Simulation summary

Crystal & Space group & System & Functional & Remark & Result \\
\hline
amorphous indium gallium oxide with an atomic In:Ga ratio of 1:5 & - & H atom (of a hydroxyl; nearest O at 0.971 and 2.19 Å; its O has Ga at 2.19 Å (which has 6 O), In at 2.25 Å (5 O), In at 2.31 Å (6 O)) at interstitial H (charge +1; as a hydroxyl; nearest metals Ga at 2.5 Å, In at 2.6 Å, Ga at 2.6 Å, In at 2.6 Å and Ga at 2.7 Å) & LAK on r²SCAN geometries & such values missed their lab check, which had only other elements; a learned potential made the glass & quadrupole coupling C_Q of ²H 0.279 MHz; field-gradient asymmetry η 0.01 \\
a-SiO$_2$ (4.1 OH/nm²) & - & reaction (O)2Al(OiPr)* + H2O → (O)2Al(OH)* + iPrOH (co-reactant's ligand exchange; following O-H* + AlMe2(OiPr) → O-AlMe(OiPr)* + CH4 and then O-H* + O-AlMe(OiPr)* → (O)2Al(OiPr)* + CH4; the grafted Al is bonded to two O, one OH and one Si of the surface), 1.45 nm² cell & HSE06-D3(BJ)//r²SCAN+rVV10 with a ωB97M-V cluster correction & r2SCAN+rVV10 missed its lab check on barriers; one patch of a glass that a learned potential made & activation barrier (from the adsorbed state) 0.46 eV; transition-state energy (relative to the separated reactants) -0.79 eV; reverse barrier (from the adsorbed products) 0.77 eV; overall barrier (largest rise from any state to a later one, desorption included) 1.85 eV \\
a-Al$_2$O$_3$/a-In$_3$GaZn$_2$O$_8$ stack & - & O atom (bonded to 3 Al at 1.78 to 1.94 Å; 2.2 Å from the defect's centre; 5.3 Å into the amorphous Al2O3 from the other interface) at an O vacancy (charge +2; 5.2 Å into the amorphous Al2O3 from the interface) in a stack & HSE06 ΔSCF & atoms' shifts narrowly missed their lab check; one small model of the interface; includes a wider rearrangement of the stack & core-level O 1s binding-energy shift (relative to the same atom without the defect) 1.11 eV \\
amorphous Ga2O3 & - & Ga atom (bonded to 4 O; 2.52 Å from the defect) at interstitial H (charge +1; as a hydroxyl; nearest metals Ga at 2.3 Å, Ga at 2.3 Å, Ga at 2.5 Å, Ga at 2.5 Å and Ga at 3.1 Å) & LAK on r²SCAN geometries & such values missed their lab check; a learned potential made the glass & quadrupole coupling C_Q of ⁷¹Ga 6.7 MHz \\
the gas-phase dissociative ionization e⁻ + HfCl3(NCO) → HfCl3 + NCO⁺ + 2 e⁻ & - & - & CCSD(T)//ωB97X-D3(BJ) & not checked against measurements & thermochemical threshold energy at 0 K 17.12 eV \\
shorted ferroelectric capacitor of (001)-oriented Hf$_{0.5}$Zr$_{0.5}$O$_2$ (space group Pca2_1) with SrO-terminated SrVO$_3$(001) electrodes & - & 8 cation planes thick, ordered alloy, cubic perovskite SrVO3 strained to fit the film, abrupt single-domain model, polarization counted from cubic fluorite & RPBE on r²SCAN+rVV10 geometries & the same calculation in HSE06 missed its lab check; the electrode is strained by up to 6.8%; sensitive to spin & electron barrier (interface that the polarization points away from) 1.36 eV; electron barrier (interface that the polarization points toward) 2.11 eV; hole barrier (interface that the polarization points away from) 2.80 eV; hole barrier (interface that the polarization points toward) 2.05 eV \\
amorphous gallium zinc oxide with an atomic Ga:Zn ratio of 2:1 & - & O atom (bonded to 2 Ga and 2 Zn; 3.64 Å from the defect) at interstitial H (charge -1; as a hydroxyl; nearest metals Zn at 2.4 Å, Ga at 2.4 Å, Ga at 2.4 Å, Zn at 2.5 Å and Ga at 2.6 Å) & r2SCAN & not checked against measurements; a learned potential made the glass; metals trap two of the electrons; includes a lasting rearrangement of the glass; without the cell's charged background, about 0.2 eV higher per unit of positive charge; with the core hole its sign may differ & initial-state O 1s binding-energy shift (relative to its element's mean in the defect-free film) 0.91 eV; initial-state O 1s binding-energy shift (relative to the same atom without the defect) -0.11 eV \\
Rh2Si & Pnma & Co2Si-type structure, axes b < a < c, in tension along [010], other stresses relaxed & r2SCAN & past the first instability in r2SCAN & distance between the Rh-Rh neighbours that the load stretches most (at 20% tensile strain) 3.493 Å \\
gas-phase dissociation Co(CO)(NO)(NCMe)⁻ (rearranged) → Co(CO)(NCMe)⁻ (rearranged) + NO & - & NCMe: acetonitrile & ωB97M-V//ωB97X-D3(BJ) & not checked against measurements; the double hybrid and the other functionals disagree; the ion may have a lower form; spin-contaminated; a ground state's spin is unsure & dissociation energy at 0 K 1.93 eV \\
reaction Ir(MeCp)(cod)* → Ir(cyclo[CCH2CH2CHCHCH2CH2CH])(MeCp)* + H* on Ir(211) precovered with 7.7 CO per nm² & - & 1.82 nm² cell, cod: 1,5-cyclooctadiene & RPBE//rev-vdW-DF2 & the reactant is unbound in this method, so this means little & activation barrier from the adsorbed reactant 3.63 eV \\
single interstitial Mo atom in a-W$_2$C & - & relaxed from the largest voids, mean over sites & PBEsol on r²SCAN geometries & not checked against measurements; a learned potential made the glass; an estimate, as the glass settled further at some sites & solution energy (against bulk Mo) 0.82 eV \\
gas-phase conversion of WCl$_6$ to WBrCl$_5$ via protonolysis by HBr with release of HCl & - & - & PW6B95-D3(BJ)//ωB97X-D3(BJ) & the same calculation in ωB97M-V missed its lab check on transition metals' reaction enthalpies & reaction enthalpy at 298 K -1.5 kJ/mol \\
Mo3Al & Pm-3n & Cu on Mo's site, rich limits set by the pure elements or spontaneous vacancies, ignoring other compounds & PBEsol on r²SCAN geometries & not checked against measurements & solution energy (Mo-rich, Cu from bulk Cu) 1.78 eV; solution energy (Al-rich, Cu from bulk Cu) 1.46 eV \\
CoCl$_2$(10$\bar{1}$4) & - & ligand transfer Cl* + H(Me2amd) → Me2amd* + HCl (Me2amd = N,N'-dimethylacetamidinate), which hands Me2amd to a top Co atom (originally bonded to 5 Cl), 1.49 nm² cell & r²SCAN+rVV10 & the saddle may be that of another motion & N-Co distance at the transition state (a bond that the reaction forms) 1.99 Å; H-Cl distance at the transition state (a bond that the reaction forms) 1.29 Å; H-N distance at the transition state (a bond that the reaction breaks) 2.36 Å; Cl-Co distance at the transition state (a bond that the reaction breaks) 2.63 Å; lower bound on the transition state's imaginary frequency 108 cm-1 \\
ScAl & Pm$\bar{3}$m & Sb$_\text{Sc}$ & optB86b-vdW on r²SCAN geometries & not checked against measurements; may not be converged with the cell's size & solution energy (against bulk Sb and bulk Sc) 1.82 eV \\
glassy As$_2$Se$_3$ & - & reaction As-As + H2 → As-H + H-As of one molecule with one As-As bond, at one 2.51 Å bond picked for a low transition state and as typical, with the attacked As bonded to 1 Se and 2 As, and the leaving As to 2 Se and 1 As at angles of 89° and 107° to the bond & r²SCAN+rVV10 & this method missed its lab check on reaction energies; a learned potential made the glass & reaction energy (from the free gas and the empty glass, negative if favourable) 0.63 eV \\
HfZrO$_4$ & Pc & Y$_\text{Zr}$–V$_\text{O}$ center, on the O site with 1 Hf + 2 Zr neighbours at a mean 2.11 Å, net spin 0 μB at charge -1 and 1 μB at charge -2, in a metastable form at charge -1 & DD-r²SCAN & one charge is never the lowest (negative U); the pair isn't bound at some charges & transition level above valence band (-1/-2) 5.72 eV; transition level below conduction band (-1/-2) 0.61 eV \\
polar Pca2₁ phase of Hf$_{0.5}$Zr$_{0.5}$O$_2$ with 9.38 cat.% Y and 9.38 cat.% V & - & stress-free, one quasi-random Hf13Zr13Y3V3O64 cell, uniform polarization reversal through the tetragonal structure & PBEsol & the same calculation in r2SCAN+rVV10 missed its lab check; the polar phase is strongly distorted; real films switch at far lower fields & intrinsic coercive field from the path's steepest slope (forward) 13.2 MV/cm; intrinsic coercive field from the path's steepest slope (backward) 10.6 MV/cm \\
gaseous PtMe2(cod) & - & name: (1,5-cyclooctadiene)dimethylplatinum & G0W0@ωB97X-D3(BJ)//ωB97X-D3(BJ) & not checked against measurements & binding energy of occupied level 13 (counted from the highest, with levels of like energy grouped) 13.7 eV; binding energy of occupied level 14 (counted from the highest, with levels of like energy grouped) 14.5 eV; binding energy of occupied level 15 (counted from the highest, with levels of like energy grouped) 14.8 eV; binding energy of occupied level 16 (counted from the highest, with levels of like energy grouped) 15.1 eV; binding energy of occupied level 17 (counted from the highest, with levels of like energy grouped) 15.8 eV; binding energy of occupied level 18 (counted from the highest, with levels of like energy grouped) 16.9 eV \\
Co & P6$_3$/mmc & interstitial sulfur diffusion, ferromagnetic, in the slowest direction, along [001] & PBEsol + harmonic transition-state theory on rescaled RPBE geometries and vibrations & not checked against measurements; most of the impurity would be trapped at vacancies, so a measured diffusivity would be lower & log10 of the diffusivity in m²/s (100 °C) -18.9; log10 of the diffusivity in m²/s (400 °C) -13.8; log10 of the diffusivity in m²/s (800 °C) -11.4; activation energy of diffusion (Arrhenius slope at 400 °C) 0.85 eV; log10 of the diffusion prefactor D0 in m²/s (400 °C) -7.3 \\
O vacancy with added 2 H near the interface of SiO2 on the polar faces of 4H-SiC & - & 2.6 Å into the amorphous SiO2 from interface 1, the Si face, (0001), of 4H-SiC against SiO2 & HSE06 & one site in one model; includes a wider rearrangement of the stack; its rebonding leaves an atom further out short of a bond; not checked against measurements & binding energy (positive if bound) relative to 2 separate atoms of interstitial H 4.1 Å into the amorphous SiO2 (Fermi level at the VBM of 4H-SiC) 0.12 eV \\
surface reaction NiCl* + H* → Ni* + HCl* on the Al-terminated NiAl(100) surface & - & - & harmonic transition-state theory on optB88-vdW//rev-vdW-DF2 & the same calculation in rev-vdW-DF2 missed its lab check on barriers; freeing the products takes more than this barrier; the path's real top is probably higher; only an estimate, as no saddle converged; a reactant or product has no intact minimum & log10 of the forward rate constant in s⁻¹ (200 °C, per site at unit coverages) -11.0; log10 of the forward rate constant in s⁻¹ (300 °C, per site at unit coverages) -6.6; log10 of the forward rate constant in s⁻¹ (400 °C, per site at unit coverages) -3.6 \\
Si-Si bond cleavage in SiH$_2$(SiH$_3$)-SiH$_3$ (a cluster model of silicon) by HF$_2$⁻ in aqueous solution & - & 6 further explicit waters, etchant at 1 mol/L, associative path & PBE0-D3(BJ)/SMD//B3LYP-D4 & this method missed its lab check; rough, as its top isn't a saddle & Gibbs energy barrier at 25 °C (largest rise from the reactants or any minimum reached first) 118.3 kJ/mol; log10 of the Eyring rate per bond in s⁻¹ (25 °C, 1 mol/L of etchant) -7.9 \\
monoclinic ZrO$_2$ & P2$_1$/c & C$_\text{O}$–Si$_\text{Zr}$ center, in its lowest form at each charge & HSE06 & the supercell may bias an open shell's anisotropy; not checked against measurements & slope of the formation energy with tensile biaxial strain in the (001) plane (charge +3, Fermi level at the valence band top) -12 meV/%; slope of the formation energy with tensile strain under uniaxial stress along [100] (charge +3, Fermi level at the valence band top) -22 meV/% \\